| Crystal | Space group | System | Method | Remark | Surface formation energy [J m-2] |
|---|---|---|---|---|---|
| AgCo | P-6m2, #187 | (11-20) surface plane, 8.1 Å film | PBE | - | 0.9 |
| TiZrSr<sub>2</sub>O<sub>6</sub> | I4/m, #87 | (1 0 0) surface plane, 11.4 Å film | LDA | doubtful: it includes the strain energy of another functional's geometry | 1.2 |